With r2SCAN-L, we obtain for ordered Sc2Mg0.25Zn0.75Ga (Pm-3m, cubic) (remark: doubtful: it includes the strain energy of another functional's geometry) an E_mix (ref. Sc2ZnGa and Sc2MgGa, both Fm-3m) of -0.966 meV atom⁻¹.